First-principles data

When undoped SiC (3C, F-43m) is measured, the band gap is 2.39 eV. As substituting for C in 3C-SiC in F-43m (1 in 27) was studied in HSE03, where its calculated widest gap near the Fermi level equals 1.716 eV and its calculated gap between filled and empty levels equals 0.000 eV.

A neutral S interstitial in Cd6ZnS7 in P1 (28-atom cell) was studied in PBE0@PBE, where its calculated widest gap near the Fermi level equals 2.503 eV and its calculated gap between filled and empty levels equals 2.503 eV.

Cu_Zn (site 3 of 3) in ordered Cd0.5Zn0.5Te in No. 156 (1 in 9) was studied in DFT-r2SCAN, where its calculated widest gap near the Fermi level equals 1.101 eV and its calculated gap between filled and empty levels equals 0.000 eV.

Within DFT-PBE, ordered Sc0.5Al0.5N in No. 156 is found to have a calculated widest gap near the Fermi level of 3.297 eV and a calculated gap between filled and empty levels of 3.297 eV.